Computed values

Compound, Symmetry, System, Theory, Remark, Result
SiH3/a-Al2O3 with 7.2 surface OH groups per nm², -, molecularly adsorbed at 0.90 per nm², RPBE-D3//r²SCAN+rVV10, "not checked against measurements; one small patch, and a learned potential made the glass; the surface is metastable, as it has a lower form", "adsorption energy, defined as E(adsorbate/surface) − E(surface) − E(free adsorbate) -0.35 eV"
tetragonal BaTiO3, P4mm, "interstitial Ni, in the growth that favours it most, with chemical potentials relative to the elements of 0 eV for Ni", r²SCAN with HSE06 band edges + a polaron self-interaction correction, the perfect host is probably unstable at 0 K; a lower state may be missing; not checked against measurements, energy of formation for net charge +1 with the electron chemical potential at the VBM 0.39 eV
"SiMe3(NHSiMe3) adsorbed on Si(100)-(2×1), with one Cl on each dimer atom", -, molecularly adsorbed at 0.85 per nm², RPBE-D3//r²SCAN+rVV10, not checked against measurements, "adsorption energy, defined as E(adsorbate/surface) − E(surface) − E(free adsorbate) -0.48 eV"
a-InGaZnO (In:Ga:Zn = 1:3:2), -, "O atom (bonded to 2 Ga and 1 Zn; 2.79 Å from the defect) at interstitial H (charge -1; as H on metal; nearest metals Zn at 1.7 Å, Zn at 2.1 Å, Ga at 2.5 Å, In at 3.2 Å and Zn at 3.4 Å)", r2SCAN meta-GGA, "not checked against measurements; a learned potential made the glass; usually not the lowest form at this charge; without the cell's charged background, about 0.2 eV higher per unit of positive charge; with the core hole its sign may differ", initial-state chemical shift of the O 1s binding energy from its mean in the defect-free film -0.30 eV; initial-state O 1s core-level binding energy shift relative to the same atom in the defect-free structure -0.02 eV